DFT results

1. Ti<sub>2</sub>Mn<sub>2</sub>IrCoGe<sub>2</sub> (space group P-4m2), Au substitutional on Co (Au<sub>Co</sub>), 1/4 substitution: DFT-r2SCAN lattice parameter a 4.196 Å, lattice parameter c 5.905 Å, ⟨d<sub>NN</sub>⟩ (dopant site, 8-fold coordination) 2.657 Å, relative change in volume per atom 2.566 %
2. Mo<sub>2</sub>SiGe<sub>3</sub> (space group Cm), (010) surface, t<sub>film</sub> = 9.8 Å: DFT-r2SCAN work function Φ 4.70 eV